Calculated properties

Q: What does DFT-r2SCAN give for Cu2ZnSiS4 [Pmn21]?
A: The calculated E_g is 1.82 eV.
In experiments on it, the optical gap is 3.25 eV (orthorhombic wurtz-stannite, optical band edge).

Task: estimate the DD-r²SCANH result for Cs3Li3As2 [R-3m].
Answer: calculated E_g 2.17 eV

Task: estimate the TPSSh result for HgZnTe2 [Pm, No. 6].
Answer: calculated E_g 0.80 eV

Task: estimate the WC result for PbHg4S3Se2 [I4mm, No. 107].
Answer: calculated E_g 0.00 eV